{"formula": "BaIn2P2", "sg": "P21/m", "case": "at 600 K", "xc": "r²SCAN+rVV10", "third-order force as a percentage of the second-order force for classical thermal displacements": 27, "Γ_4ph as a percentage of Γ_total for heat-carrying phonons": 14, "100 × κC/(κP + κC)": 11}